Calculated properties

At the GGA-PBE level, Be2YN2Cl (P-6m2) shows a volume of 11.9 Å³/atom.
At the PET-OMat-S (machine-learned potential) level, ordered Mn<sub>2</sub>In<sub>0.5</sub>Al<sub>0.5</sub>B<sub>2</sub> (Cmmm, #65) shows a volume of 9.8 Å³/atom.